Calculated properties

At the r2SCAN meta-GGA level, Zr$_{\mathrm{Ta}}$ in TaSiC$_{2}$ (space group P-4m2, tetragonal) (1 out of 8) shows a DOS near E$_{F}$ (about ±0.4 eV) of 0.240 states/eV per atom.